First-principles data

gas-phase reaction Cu(acac)2 + Al(C2H5)3 → Cu(C2H5)(acac) + Al(C2H5)2(acac), acac: acetylacetonate; transition-state theory with Eckart tunneling on PBE0-D3(BJ)//ωB97X-D3(BJ) (remark: not checked against measurements; a far lower saddle may exist; overstated, as the saddle lies below the reactants); common logarithm of the high-pressure limiting rate coefficient in cm³ molecule⁻¹ s⁻¹ at 100 °C -15.6; common logarithm of the high-pressure limiting rate coefficient in cm³ molecule⁻¹ s⁻¹ at 200 °C -15.9; common logarithm of the high-pressure limiting rate coefficient in cm³ molecule⁻¹ s⁻¹ at 300 °C -16.0; common logarithm of the high-pressure limiting rate coefficient in cm³ molecule⁻¹ s⁻¹ at 400 °C -16.0
protonolysis reaction MoOCl3(g) + N2H4(g) → MoO(NH2NH)Cl2(g) + HCl(g); transition-state theory with Eckart tunneling on ωB97M-V//ωB97X-D3(BJ) (remark: this method missed its lab check on rates; overstated, as the saddle lies below the reactants); common logarithm of the high-pressure limiting rate coefficient in cm³ molecule⁻¹ s⁻¹ at 100 °C -12.1; common logarithm of the high-pressure limiting rate coefficient in cm³ molecule⁻¹ s⁻¹ at 200 °C -12.8; common logarithm of the high-pressure limiting rate coefficient in cm³ molecule⁻¹ s⁻¹ at 300 °C -13.2; common logarithm of the high-pressure limiting rate coefficient in cm³ molecule⁻¹ s⁻¹ at 400 °C -13.5
the gas-phase silylation Sn(N(CH3)2)4 + Si2H6 → Sn(N(CH3)2)3(SiH3) + SiH3N(CH3)2; transition-state theory with Eckart tunneling on r²SCAN-D4//ωB97X-D3(BJ) (remark: not checked against measurements); common logarithm of the high-pressure limiting rate coefficient in cm³ molecule⁻¹ s⁻¹ at 100 °C -26.6; common logarithm of the high-pressure limiting rate coefficient in cm³ molecule⁻¹ s⁻¹ at 200 °C -24.3; common logarithm of the high-pressure limiting rate coefficient in cm³ molecule⁻¹ s⁻¹ at 300 °C -22.8; common logarithm of the high-pressure limiting rate coefficient in cm³ molecule⁻¹ s⁻¹ at 400 °C -21.7
exchange reaction IrHF5(g) + AlH3(g) → IrH2F4(g) + AlH2F(g); transition-state theory with Eckart tunneling on r²SCAN-D4//ωB97X-D3(BJ) (remark: not checked against measurements; in ωB97M-V at 300 °C it's limited by collisions, so only an upper bound; needs a change of spin, so may be far slower; overstated, as the saddle lies below the reactants; a path in another spin may be far faster; strong spin-orbit coupling is left out); log₁₀(k∞/cm³ molecule⁻¹ s⁻¹) at 100 °C for the quartet pathway -9.4; log₁₀(k∞/cm³ molecule⁻¹ s⁻¹) at 200 °C for the quartet pathway -9.3; log₁₀(k∞/cm³ molecule⁻¹ s⁻¹) at 300 °C for the quartet pathway -9.3; log₁₀(k∞/cm³ molecule⁻¹ s⁻¹) at 400 °C for the quartet pathway -9.2
gas-phase metathesis reaction Sn(N(CH3)2)4 + Si2H6 ⟶ SnH(N(CH3)2)3 + CH3N(CH3)SiH2SiH3; transition-state theory with Eckart tunneling on PW6B95-D3(BJ)//ωB97X-D3(BJ) (remark: not checked against measurements); common logarithm of the high-pressure limiting rate coefficient in cm³ molecule⁻¹ s⁻¹ at 100 °C -19.2; common logarithm of the high-pressure limiting rate coefficient in cm³ molecule⁻¹ s⁻¹ at 200 °C -18.3; common logarithm of the high-pressure limiting rate coefficient in cm³ molecule⁻¹ s⁻¹ at 300 °C -17.7; common logarithm of the high-pressure limiting rate coefficient in cm³ molecule⁻¹ s⁻¹ at 400 °C -17.3
the gas-phase protolysis SiBr3F + HF → SiBr2F2 + HBr; transition-state theory with Eckart tunneling on CCSD(T)//ωB97X-D3(BJ) (remark: the same calculation in ωB97M-V missed its lab check on rates; its basis overbinds saddles with such heavy atoms, so the barrier is probably too low); common logarithm of the high-pressure limiting rate coefficient in cm³ molecule⁻¹ s⁻¹ at 100 °C -30.2; common logarithm of the high-pressure limiting rate coefficient in cm³ molecule⁻¹ s⁻¹ at 200 °C -26.6; common logarithm of the high-pressure limiting rate coefficient in cm³ molecule⁻¹ s⁻¹ at 300 °C -24.2; common logarithm of the high-pressure limiting rate coefficient in cm³ molecule⁻¹ s⁻¹ at 400 °C -22.6
gas-phase protolysis Ni(CH2CHCH2)Cp + CH3C(O)OH → Ni(CH2CHCH2)(CH3C(O)O) + CpH; transition-state theory with Eckart tunneling on r²SCAN-D4//ωB97X-D3(BJ) (remark: the same calculation in ωB97M-V missed its lab check on rates; part of the path wasn't followed, so the barrier may be higher); common logarithm of the high-pressure limiting rate coefficient in cm³ molecule⁻¹ s⁻¹ at 100 °C -21.3; common logarithm of the high-pressure limiting rate coefficient in cm³ molecule⁻¹ s⁻¹ at 200 °C -20.0; common logarithm of the high-pressure limiting rate coefficient in cm³ molecule⁻¹ s⁻¹ at 300 °C -19.1; common logarithm of the high-pressure limiting rate coefficient in cm³ molecule⁻¹ s⁻¹ at 400 °C -18.5
gas-phase protolysis Ti(CH3)2Cp2 + HI → Ti(CH3)Cp2I + CH4; transition-state theory with Eckart tunneling on PW6B95-D3(BJ)//ωB97X-D3(BJ) (remark: the same calculation in ωB97M-V missed its lab check on rates); common logarithm of the high-pressure limiting rate coefficient in cm³ molecule⁻¹ s⁻¹ at 100 °C -14.6; common logarithm of the high-pressure limiting rate coefficient in cm³ molecule⁻¹ s⁻¹ at 200 °C -14.6; common logarithm of the high-pressure limiting rate coefficient in cm³ molecule⁻¹ s⁻¹ at 300 °C -14.6; common logarithm of the high-pressure limiting rate coefficient in cm³ molecule⁻¹ s⁻¹ at 400 °C -14.5
exchange reaction WOCl4(g) + GeH4(g) → WH(O)Cl3(g) + GeH3Cl(g); transition-state theory with Eckart tunneling on CCSD(T)//ωB97X-D3(BJ) (remark: not checked against measurements; part of the path wasn't followed, so the barrier may be higher; its basis overbinds saddles with such heavy atoms, so the barrier is probably too low); common logarithm of the high-pressure limiting rate coefficient in cm³ molecule⁻¹ s⁻¹ at 100 °C -26.4; common logarithm of the high-pressure limiting rate coefficient in cm³ molecule⁻¹ s⁻¹ at 200 °C -23.6; common logarithm of the high-pressure limiting rate coefficient in cm³ molecule⁻¹ s⁻¹ at 300 °C -21.7; common logarithm of the high-pressure limiting rate coefficient in cm³ molecule⁻¹ s⁻¹ at 400 °C -20.4
reaction of SnCl2 with SiH2Cl2 to form Sn(SiHCl2)Cl and HCl in the gas phase; transition-state theory with Eckart tunneling on r²SCAN-D4//ωB97X-D3(BJ) (remark: not checked against measurements); common logarithm of the high-pressure limiting rate coefficient in cm³ molecule⁻¹ s⁻¹ at 100 °C -30.7; common logarithm of the high-pressure limiting rate coefficient in cm³ molecule⁻¹ s⁻¹ at 200 °C -27.2; common logarithm of the high-pressure limiting rate coefficient in cm³ molecule⁻¹ s⁻¹ at 300 °C -25.0; common logarithm of the high-pressure limiting rate coefficient in cm³ molecule⁻¹ s⁻¹ at 400 °C -23.3
protonolysis reaction SiH2Cl2(g) + CH3CH2OH(g) → SiHCl2OCH2CH3(g) + H2(g); transition-state theory with Eckart tunneling on ωB97M-V//ωB97X-D3(BJ) (remark: this method missed its lab check on rates); common logarithm of the high-pressure limiting rate coefficient in cm³ molecule⁻¹ s⁻¹ at 100 °C -29.2; common logarithm of the high-pressure limiting rate coefficient in cm³ molecule⁻¹ s⁻¹ at 200 °C -26.3; common logarithm of the high-pressure limiting rate coefficient in cm³ molecule⁻¹ s⁻¹ at 300 °C -24.4; common logarithm of the high-pressure limiting rate coefficient in cm³ molecule⁻¹ s⁻¹ at 400 °C -22.9
Si(CH3)3 + NH3 abstraction channel of the gas-phase SiH(CH3)3 + NH2 reaction; transition-state theory with Eckart tunneling on ωB97M-V//ωB97X-D3(BJ); common logarithm of the high-pressure limiting rate coefficient in cm³ molecule⁻¹ s⁻¹ at 100 °C -14.5; common logarithm of the high-pressure limiting rate coefficient in cm³ molecule⁻¹ s⁻¹ at 200 °C -14.0; common logarithm of the high-pressure limiting rate coefficient in cm³ molecule⁻¹ s⁻¹ at 300 °C -13.6; common logarithm of the high-pressure limiting rate coefficient in cm³ molecule⁻¹ s⁻¹ at 400 °C -13.3
the gas-phase protolysis NbCl5 + PH3 → Nb(PH2)Cl4 + HCl; transition-state theory with Eckart tunneling on ωB97M-V//ωB97X-D3(BJ) (remark: this method missed its lab check on rates); common logarithm of the high-pressure limiting rate coefficient in cm³ molecule⁻¹ s⁻¹ at 100 °C -25.7; common logarithm of the high-pressure limiting rate coefficient in cm³ molecule⁻¹ s⁻¹ at 200 °C -23.1; common logarithm of the high-pressure limiting rate coefficient in cm³ molecule⁻¹ s⁻¹ at 300 °C -21.3; common logarithm of the high-pressure limiting rate coefficient in cm³ molecule⁻¹ s⁻¹ at 400 °C -20.0
the gas-phase protolysis MoCl4F + HF → MoCl3F2 + HCl; transition-state theory with Eckart tunneling on PBE0-D3(BJ)//ωB97X-D3(BJ) (remark: the same calculation in ωB97M-V missed its lab check on rates); common logarithm of the high-pressure limiting rate coefficient in cm³ molecule⁻¹ s⁻¹ at 100 °C -15.3; common logarithm of the high-pressure limiting rate coefficient in cm³ molecule⁻¹ s⁻¹ at 200 °C -14.8; common logarithm of the high-pressure limiting rate coefficient in cm³ molecule⁻¹ s⁻¹ at 300 °C -14.5; common logarithm of the high-pressure limiting rate coefficient in cm³ molecule⁻¹ s⁻¹ at 400 °C -14.2
the gas-phase ligand exchange SiHBr3 + AlH3 → SiH2Br2 + AlH2Br; transition-state theory with Eckart tunneling on PBE0-D3(BJ)//ωB97X-D3(BJ) (remark: not checked against measurements; overstated, as the saddle lies below the reactants); common logarithm of the high-pressure limiting rate coefficient in cm³ molecule⁻¹ s⁻¹ at 100 °C -13.0; common logarithm of the high-pressure limiting rate coefficient in cm³ molecule⁻¹ s⁻¹ at 200 °C -13.1; common logarithm of the high-pressure limiting rate coefficient in cm³ molecule⁻¹ s⁻¹ at 300 °C -13.2; common logarithm of the high-pressure limiting rate coefficient in cm³ molecule⁻¹ s⁻¹ at 400 °C -13.2
the gas-phase silylation Mo(CH2CHCH2)4 + Si2H6 → Mo(CH2CHCH2)3(SiH3) + SiH3CH2CHCH2; transition-state theory with Eckart tunneling on r²SCAN-D4//ωB97X-D3(BJ) (remark: not checked against measurements; part of the path wasn't followed, so the barrier may be higher); common logarithm of the high-pressure limiting rate coefficient in cm³ molecule⁻¹ s⁻¹ at 100 °C -43.2; common logarithm of the high-pressure limiting rate coefficient in cm³ molecule⁻¹ s⁻¹ at 200 °C -37.2; common logarithm of the high-pressure limiting rate coefficient in cm³ molecule⁻¹ s⁻¹ at 300 °C -33.3; common logarithm of the high-pressure limiting rate coefficient in cm³ molecule⁻¹ s⁻¹ at 400 °C -30.5
gas-phase silylation Ru(C2H5)Cp(CO)2 + SiH2Cl2 → Ru(SiHCl2)Cp(CO)2 + C2H6; transition-state theory with Eckart tunneling on ωB97M-V//ωB97X-D3(BJ) (remark: not checked against measurements; part of the path wasn't followed, so the barrier may be higher; a lower saddle may exist); common logarithm of the high-pressure limiting rate coefficient in cm³ molecule⁻¹ s⁻¹ at 100 °C -38.0; common logarithm of the high-pressure limiting rate coefficient in cm³ molecule⁻¹ s⁻¹ at 200 °C -33.2; common logarithm of the high-pressure limiting rate coefficient in cm³ molecule⁻¹ s⁻¹ at 300 °C -30.1; common logarithm of the high-pressure limiting rate coefficient in cm³ molecule⁻¹ s⁻¹ at 400 °C -27.9
the gas-phase abstraction WO2Cl2 + SiCl3 → WO2Cl + SiCl4; transition-state theory with Eckart tunneling on r²SCAN-D4//ωB97X-D3(BJ) (remark: not checked against measurements; strong spin-orbit coupling is left out); common logarithm of the high-pressure limiting rate coefficient in cm³ molecule⁻¹ s⁻¹ at 100 °C -18.3; common logarithm of the high-pressure limiting rate coefficient in cm³ molecule⁻¹ s⁻¹ at 200 °C -17.7; common logarithm of the high-pressure limiting rate coefficient in cm³ molecule⁻¹ s⁻¹ at 300 °C -17.3; common logarithm of the high-pressure limiting rate coefficient in cm³ molecule⁻¹ s⁻¹ at 400 °C -17.0
gas-phase ligand exchange Ru(CH3)Cp(CO)2 + SiH3N(CH3)2 → Ru(N(CH3)2)Cp(CO)2 + SiH3CH3; transition-state theory with Eckart tunneling on PBE0-D3(BJ)//ωB97X-D3(BJ) (remark: not checked against measurements); common logarithm of the high-pressure limiting rate coefficient in cm³ molecule⁻¹ s⁻¹ at 100 °C -50.5; common logarithm of the high-pressure limiting rate coefficient in cm³ molecule⁻¹ s⁻¹ at 200 °C -43.4; common logarithm of the high-pressure limiting rate coefficient in cm³ molecule⁻¹ s⁻¹ at 300 °C -38.7; common logarithm of the high-pressure limiting rate coefficient in cm³ molecule⁻¹ s⁻¹ at 400 °C -35.4
gas-phase protolysis of the Ta–Cp bond in TaCp(CO)4 by N2H4, giving Ta(NH2NH)(CO)4 + CpH; transition-state theory with Eckart tunneling on PBE0-D3(BJ)//ωB97X-D3(BJ) (remark: the same calculation in ωB97M-V missed its lab check on rates); common logarithm of the high-pressure limiting rate coefficient in cm³ molecule⁻¹ s⁻¹ at 100 °C -31.5; common logarithm of the high-pressure limiting rate coefficient in cm³ molecule⁻¹ s⁻¹ at 200 °C -28.1; common logarithm of the high-pressure limiting rate coefficient in cm³ molecule⁻¹ s⁻¹ at 300 °C -25.8; common logarithm of the high-pressure limiting rate coefficient in cm³ molecule⁻¹ s⁻¹ at 400 °C -24.1
gas-phase protolysis Al(CH3CH(CH3)O)(CH3)2 + CH3C(O)OH → Al(CH3CH(CH3)O)(CH3C(O)O)(CH3) + CH4; transition-state theory with Eckart tunneling on PW6B95-D3(BJ)//ωB97X-D3(BJ) (remark: the same calculation in ωB97M-V missed its lab check on rates; overstated, as the saddle lies below the reactants); common logarithm of the high-pressure limiting rate coefficient in cm³ molecule⁻¹ s⁻¹ at 100 °C -9.5; common logarithm of the high-pressure limiting rate coefficient in cm³ molecule⁻¹ s⁻¹ at 200 °C -9.5; common logarithm of the high-pressure limiting rate coefficient in cm³ molecule⁻¹ s⁻¹ at 300 °C -10.2; common logarithm of the high-pressure limiting rate coefficient in cm³ molecule⁻¹ s⁻¹ at 400 °C -11.0
gas-phase oxygen transfer Ir(hfac)(CO) + N2O → IrO(hfac)(CO) + N2, hfac: hexafluoroacetylacetonate; transition-state theory with Eckart tunneling on PBE0-D3(BJ)//ωB97X-D3(BJ) (remark: the same calculation in ωB97M-V missed its lab check on rates; needs a change of spin, so may be far slower; overstated, as the saddle lies below the reactants; strong spin-orbit coupling is left out; a far lower saddle may exist); base-10 logarithm of the bimolecular rate constant in cm³ molecule⁻¹ s⁻¹ for the singlet path at 100 °C in the high-pressure limit -14.2; base-10 logarithm of the bimolecular rate constant in cm³ molecule⁻¹ s⁻¹ for the singlet path at 200 °C in the high-pressure limit -14.0; base-10 logarithm of the bimolecular rate constant in cm³ molecule⁻¹ s⁻¹ for the singlet path at 300 °C in the high-pressure limit -13.8; base-10 logarithm of the bimolecular rate constant in cm³ molecule⁻¹ s⁻¹ for the singlet path at 400 °C in the high-pressure limit -13.7
gas-phase insertion pathway from SiCl(CH3)3 + SiHCl to CH3SiHClSiCl(CH3)CH3; transition-state theory with Eckart tunneling on PBE0-D3(BJ)//ωB97X-D3(BJ) (remark: the same calculation in ωB97M-V missed its lab check on rates; may be far slower at low pressure); common logarithm of the high-pressure limiting rate coefficient in cm³ molecule⁻¹ s⁻¹ at 100 °C -21.0; common logarithm of the high-pressure limiting rate coefficient in cm³ molecule⁻¹ s⁻¹ at 200 °C -19.7; common logarithm of the high-pressure limiting rate coefficient in cm³ molecule⁻¹ s⁻¹ at 300 °C -18.9; common logarithm of the high-pressure limiting rate coefficient in cm³ molecule⁻¹ s⁻¹ at 400 °C -18.3
exchange reaction WH(O)2Cl(g) + AlH3(g) → WH2(O)2(g) + AlH2Cl(g); transition-state theory with Eckart tunneling on PW6B95-D3(BJ)//ωB97X-D3(BJ) (remark: not checked against measurements; in ωB97M-V at 300 °C it's limited by collisions, so only an upper bound; overstated, as the saddle lies below the reactants; the pair may be trapped as a complex); common logarithm of the high-pressure limiting rate coefficient in cm³ molecule⁻¹ s⁻¹ at 100 °C -9.4; common logarithm of the high-pressure limiting rate coefficient in cm³ molecule⁻¹ s⁻¹ at 200 °C -9.3; common logarithm of the high-pressure limiting rate coefficient in cm³ molecule⁻¹ s⁻¹ at 300 °C -9.3; common logarithm of the high-pressure limiting rate coefficient in cm³ molecule⁻¹ s⁻¹ at 400 °C -9.3
exchange reaction MoF6(g) + In(CH3)3(g) → Mo(CH3)F5(g) + In(CH3)2F(g); transition-state theory with Eckart tunneling on PW6B95-D3(BJ)//ωB97X-D3(BJ) (ωB97X-V for some structures) (remark: not checked against measurements; the pair may be trapped as a complex); common logarithm of the high-pressure limiting rate coefficient in cm³ molecule⁻¹ s⁻¹ at 100 °C -18.8; common logarithm of the high-pressure limiting rate coefficient in cm³ molecule⁻¹ s⁻¹ at 200 °C -18.1; common logarithm of the high-pressure limiting rate coefficient in cm³ molecule⁻¹ s⁻¹ at 300 °C -17.6; common logarithm of the high-pressure limiting rate coefficient in cm³ molecule⁻¹ s⁻¹ at 400 °C -17.2
the gas-phase oxygen transfer RuCl4 + N2O → RuOCl4 + N2; transition-state theory with Eckart tunneling on PBE0-D3(BJ)//ωB97X-D3(BJ) (remark: the same calculation in ωB97M-V missed its lab check on rates; a ground state's spin is unsure; spin-contaminated; a far lower saddle may exist); common logarithm of the high-pressure limiting rate coefficient in cm³ molecule⁻¹ s⁻¹ at 100 °C -35.5; common logarithm of the high-pressure limiting rate coefficient in cm³ molecule⁻¹ s⁻¹ at 200 °C -30.6; common logarithm of the high-pressure limiting rate coefficient in cm³ molecule⁻¹ s⁻¹ at 300 °C -27.4; common logarithm of the high-pressure limiting rate coefficient in cm³ molecule⁻¹ s⁻¹ at 400 °C -25.2
GeH3 + NH3 abstraction channel of the gas-phase GeH4 + NH2 reaction; transition-state theory with Eckart tunneling on CCSD(T)//ωB97X-D3(BJ) (remark: this method's rates of abstraction were about tenfold off measurements; its basis overbinds saddles with such heavy atoms, so the barrier is probably too low); common logarithm of the high-pressure limiting rate coefficient in cm³ molecule⁻¹ s⁻¹ at 100 °C -13.7; common logarithm of the high-pressure limiting rate coefficient in cm³ molecule⁻¹ s⁻¹ at 200 °C -13.1; common logarithm of the high-pressure limiting rate coefficient in cm³ molecule⁻¹ s⁻¹ at 300 °C -12.7; common logarithm of the high-pressure limiting rate coefficient in cm³ molecule⁻¹ s⁻¹ at 400 °C -12.4
the gas-phase oxidative addition Cu(hfac) + SiH2Cl2 → Cu(SiH2Cl)(hfac)Cl, hfac: hexafluoroacetylacetonate; transition-state theory with Eckart tunneling on PBE0-D3(BJ)//ωB97X-D3(BJ) (remark: the same calculation in ωB97M-V missed its lab check on rates; needs a change of spin, so may be far slower; may be far slower at low pressure; a path in another spin may be far faster); log10 of the triplet-channel high-pressure limiting rate coefficient in cm³ molecule⁻¹ s⁻¹ at 100 °C -36.4; log10 of the triplet-channel high-pressure limiting rate coefficient in cm³ molecule⁻¹ s⁻¹ at 200 °C -31.7; log10 of the triplet-channel high-pressure limiting rate coefficient in cm³ molecule⁻¹ s⁻¹ at 300 °C -28.6; log10 of the triplet-channel high-pressure limiting rate coefficient in cm³ molecule⁻¹ s⁻¹ at 400 °C -26.4
protonolysis reaction W(NH2)Cl4(g) + NH3(g) → W(NH2)2Cl3(g) + HCl(g); transition-state theory with Eckart tunneling on ωB97M-V//ωB97X-D3(BJ) (remark: this method missed its lab check on rates; strong spin-orbit coupling is left out); common logarithm of the high-pressure limiting rate coefficient in cm³ molecule⁻¹ s⁻¹ at 100 °C -17.3; common logarithm of the high-pressure limiting rate coefficient in cm³ molecule⁻¹ s⁻¹ at 200 °C -16.5; common logarithm of the high-pressure limiting rate coefficient in cm³ molecule⁻¹ s⁻¹ at 300 °C -15.9; common logarithm of the high-pressure limiting rate coefficient in cm³ molecule⁻¹ s⁻¹ at 400 °C -15.5
SiF3 + CH3F abstraction channel of the gas-phase SiF4 + CH3 reaction; transition-state theory with Eckart tunneling on r²SCAN-D4//ωB97X-D3(BJ); common logarithm of the high-pressure limiting rate coefficient in cm³ molecule⁻¹ s⁻¹ at 200 °C -39.1
gas-phase reaction Nb((CH3)3CN)(N(CH3)2)3 + BCl3 ⟶ Nb(BCl2NC(CH3)3)(N(CH3)2)3Cl, an addition; transition-state theory with Eckart tunneling on PW6B95-D3(BJ)//ωB97X-D3(BJ) (remark: not checked against measurements; overstated, as the saddle lies below the reactants; may be far slower at low pressure); common logarithm of the high-pressure limiting rate coefficient in cm³ molecule⁻¹ s⁻¹ at 100 °C -15.2; common logarithm of the high-pressure limiting rate coefficient in cm³ molecule⁻¹ s⁻¹ at 200 °C -15.3; common logarithm of the high-pressure limiting rate coefficient in cm³ molecule⁻¹ s⁻¹ at 300 °C -15.3; common logarithm of the high-pressure limiting rate coefficient in cm³ molecule⁻¹ s⁻¹ at 400 °C -15.3
the gas-phase protolysis SiBr2(NH2)2 + NH3 → SiBr(NH2)3 + HBr; transition-state theory with Eckart tunneling on ωB97M-V//ωB97X-D3(BJ) (remark: this method missed its lab check on rates; a lower saddle may exist); common logarithm of the high-pressure limiting rate coefficient in cm³ molecule⁻¹ s⁻¹ at 100 °C -14.3; common logarithm of the high-pressure limiting rate coefficient in cm³ molecule⁻¹ s⁻¹ at 200 °C -14.2; common logarithm of the high-pressure limiting rate coefficient in cm³ molecule⁻¹ s⁻¹ at 300 °C -14.2; common logarithm of the high-pressure limiting rate coefficient in cm³ molecule⁻¹ s⁻¹ at 400 °C -14.1